formula	symmetry	functional	result	observed
Ba2BiAlO6	Fm-3m	r2SCAN	crystal density 7.50 g cm⁻³; energy above the lowest-energy combination of other phases 27 meV atom⁻¹; atomisation energy per atom 5.15 eV atom⁻¹	-
MnGaB	Imma	r2SCAN	crystal density 6.44 g cm⁻³; energy above the lowest-energy combination of other phases 50 meV atom⁻¹; atomisation energy per atom 4.35 eV atom⁻¹; electronic DOS g(E_F) 0.34 per eV per atom	-
In2TeSe4	P-1, triclinic	r²SCAN+rVV10	crystal density 5.80 g cm⁻³; atomisation energy per atom 3.09 eV atom⁻¹	-
Ni3CoFe5YSi4	Ima2, orthorhombic	r2SCAN	crystal density 6.69 g cm⁻³; energy above the lowest-energy combination of other phases 134 meV atom⁻¹; atomisation energy per atom 5.00 eV atom⁻¹; electronic DOS g(E_F) 0.63 per eV per atom	-
C14H6N6Se	P2_1, monoclinic	r²SCAN+D4	crystal density 1.94 g cm⁻³	-
HfNiYN3	Fddd, orthorhombic	r2SCAN	crystal density 8.89 g cm⁻³; energy above the lowest-energy combination of other phases 47 meV atom⁻¹; atomisation energy per atom 6.26 eV atom⁻¹; electronic DOS g(E_F) 0.08 per eV per atom	-
Ir3Mn	Pm-3m, cubic	r2SCAN	crystal density 18.83 g cm⁻³; energy above the lowest-energy combination of other phases 29 meV atom⁻¹; atomisation energy per atom 6.37 eV atom⁻¹; electronic DOS g(E_F) 0.95 per eV per atom	-
CaPd5C3	P3	r2SCAN	crystal density 7.97 g cm⁻³; energy above the lowest-energy combination of other phases 67 meV atom⁻¹; atomisation energy per atom 5.23 eV atom⁻¹; electronic DOS g(E_F) 0.76 per eV per atom	-
Ga16Co7Cr	P4/mmm, tetragonal	r2SCAN	crystal density 7.66 g cm⁻³; energy above the lowest-energy combination of other phases 57 meV atom⁻¹; atomisation energy per atom 3.55 eV atom⁻¹; electronic DOS g(E_F) 0.36 per eV per atom	-
bismuth niobate (BiNbO4)	P2_13, cubic	r2SCAN	crystal density 6.37 g cm⁻³; energy above the lowest-energy combination of other phases 106 meV atom⁻¹; atomisation energy per atom 5.54 eV atom⁻¹	BiNbO4 (phase not stated): density = 7.297 g/cm³ (from XRD lattice parameters)
TiTaMn4	P63mc	PBEsol	crystal density 10.00 g cm⁻³; energy above the lowest-energy combination of other phases -1 meV atom⁻¹; electronic DOS g(E_F) 1.60 per eV per atom	-
NaMoRe2O6	P-1	r2SCAN	crystal density 8.33 g cm⁻³; energy above the lowest-energy combination of other phases 52 meV atom⁻¹	-
Sn4Si	P2/m	r2SCAN	crystal density 5.20 g cm⁻³; energy above the lowest-energy combination of other phases 63 meV atom⁻¹; atomisation energy per atom 3.48 eV atom⁻¹; electronic DOS g(E_F) 0.04 per eV per atom	-
Gd4Ba3O9	R32, rhombohedral	r2SCAN	crystal density 6.94 g cm⁻³; energy above the lowest-energy combination of other phases 33 meV atom⁻¹; atomisation energy per atom 6.34 eV atom⁻¹	-
CuLaSrN2	P4mm, tetragonal	r2SCAN	crystal density 5.89 g cm⁻³; energy above the lowest-energy combination of other phases 11 meV atom⁻¹; atomisation energy per atom 4.77 eV atom⁻¹; electronic DOS g(E_F) 0.06 per eV per atom	-
MoSi2O7	Pnc2, orthorhombic	r²SCAN+rVV10	crystal density 3.02 g cm⁻³; energy above the lowest-energy combination of other phases 72 meV atom⁻¹; atomisation energy per atom 6.16 eV atom⁻¹	-